Calculated properties

formula	symmetry	system	method	remark	result
ordered InAs0.5Sb0.5	#26	-	N12	-	ΔHf -0.08 eV/atom
CaMg2S3	#164	(10-10)-oriented surface, 9.8 Å film	DFT (LDA)	-	VBM depth below vacuum 4.55 eV
Ca2AuGa	#225	Si_Ga, 1 in 8	DFT-PBEsol	-	ΔE_sub 0.10 eV
In5AlP6	#25	Ge_In (site 2 of 3), 1 in 10	DFT-PBEsol	doubtful	ΔE_sub 1.04 eV
perovskite Ti3AlC	-	O_C, 1 in 8	r2SCAN+SOC	-	density of states N(E) averaged over approximately EF ± 0.4 eV 0.738 states/eV per atom
VNi2Zn	#123	(110)-oriented surface, 9.0 Å film	DFT-r2SCAN	-	surface energy σ 2.39 J/m^2
ordered Sn0.2Ge0.8	#88	Ga_Sn, 1 in 6	DFT-r2SCAN	-	cell length a 9.206 Å; cell length c 5.832 Å; average of the 4 shortest interatomic distances from the doping site 2.477 Å; per-atom volume change ΔV/V0 -1.553 %
Lu2Ge2O7	C2/m	-	DFT-r2SCAN	doubtful	harmonic average of the effective mass of holes over crystal directions 2.744 m₀
FrGaP	Immm	Si substituting for P, 10% Si	DFT-r2SCAN	-	cell length a 3.906 Å; unit-cell parameter b 9.680 Å; cell length c 11.04 Å; average of the 2 shortest interatomic distances from the doping site 2.332 Å; per-atom volume change ΔV/V0 0.794 %
Sc6Ge2PTe3	#12	-	PET-OMAD-S (machine-learned potential)	-	lowest Γ-point phonon frequency excluding acoustic modes (imaginary reported as negative) 90.74 1/cm
VOF2	#1	Fe_V (site 4 of 4), 1 in 12	DFT-PBEsol	doubtful: the cell isn't fully relaxed	M_tot per cell 13.35 Bohr magnetons; largest single-site spin moment (m_max) 3.552 Bohr magnetons
Lu2Ni2In	-	(100) film, about 7 Å thick	BEEF-vdW	-	density of states N(E) averaged over approximately EF ± 0.2 eV 0.741 states/eV per atom
ordered In0.25Ga0.625Al0.125P	#156	Va_P× (site 3 of 8), 48-atom cell, from the pure elements	MACE-MPA-0+D3(BJ) (machine-learned potential)	-	energy of formation 0.82 eV
SrYPt2P2	#164	(11-20)-oriented surface, 8.2 Å film	PET-OMAD-S (machine-learned potential)	-	surface energy σ 1.33 J/m^2
Cr2AlC	#160	vanadium at the Cr position (site 2 of 2), 1 in 14	vdW-DF-cx	doubtful: it includes the strain energy of another functional's geometry	ΔE_sub -0.70 eV
Ba2IrAgC	P4/mmm	-	DFT-r2SCAN	-	density of states N(E) averaged over approximately EF ± 0.4 eV 0.427 states/eV per atom
ordered MoSe0.5Te1.5	#8	sheet, 1 layer	r2SCAN+rVV10	-	energy of cleavage 0.37 J/m^2
YV2Al4	#139	-	PET-OMat-S (machine-learned potential)	without LO-TO splitting	highest optical phonon frequency at Γ 338 1/cm
ordered Hg0.5Zn0.5S0.75Se0.25	#8	(010)-oriented surface, 6.0 Å film	DFT-PBEsol	-	VBM depth below vacuum 5.89 eV
Ag3AuIn8	Ibam	-	DFT (LDA)	-	density of states N(E) averaged over approximately EF ± 0.4 eV 0.363 states/eV per atom
HfZr2PtTe8	#156	Se_Te (site 3 of 8), 1 in 32	rVV10	-	density of states N(E) averaged over approximately EF ± 0.4 eV 0.301 states/eV per atom
ordered K0.5Li0.5CuBr2	#23	-	DFT-PBEsol	-	electron effective mass m* 0.54 m₀
Zn4S3Se	Pmc21	Ga substituting for Zn (site 2 of 4), 1 in 16	DFT-r2SCAN	doubtful: the moment doesn't fit the electron count, so bands are partly filled on this k-mesh	M_tot per cell 0.556 Bohr magnetons; largest single-site spin moment (m_max) 0.154 Bohr magnetons
ZrSnSSe3	#6	sheet, 1 layer	HSE06+D3	doubtful	conduction band minimum below the vacuum level 5.07 eV
ordered AgGa0.5Al0.5O2	#82	H_i×, 32-atom cell, from the pure elements	DFT (LDA)	doubtful: it includes the strain energy of another functional's geometry	energy of formation -0.12 eV
W3SiO8	#21	-	WC	-	density of states N(E) averaged over approximately EF ± 0.4 eV 0.309 states/eV per atom
Sr6RhSb2	#189	(10-10)-oriented surface, 7.5 Å film	DFT-HSE06	doubtful: it includes the strain energy of another functional's geometry	surface energy σ 0.44 J/m^2
Fe2PtAl3	#123	(101)-oriented surface, 11.0 Å film	DFT (LDA)	-	density of states N(E) averaged over approximately EF ± 0.2 eV 0.774 states/eV per atom; spin polarization around the Fermi energy -27.33 %; largest single-site spin moment (m_max) 2.689 Bohr magnetons
SrCaPtAu	-	(110) film, about 8 Å thick, with Ag for the outermost Au	DFT-HSE06	-	computed bandgap energy 0.00 eV
Sc3Hf2Sb3	#193	Bi_Sb, 1 in 12	rSCAN	doubtful: it includes the strain energy of another functional's geometry	ΔE_sub 0.89 eV
PtNi5Al6	#47	Va_Al× (next to 6 Al and 8 Ni), 24-atom cell, from the pure elements	DFT-PBEsol	-	energy of formation 2.83 eV
Sc6Se2TeS3	#5	-	PET-OMAD-S (machine-learned potential)	-	vt (polycrystal) 3.215 km s⁻¹; Debye temperature (elastic) 398.4 K